First-principles data

Calculations on a neutral Rb vacancy in Cs3RbCu2P2 (Pm) (32-atom cell) with mBEEF (remark: doubtful) yield a net spin moment of the cell of 0.999 μB.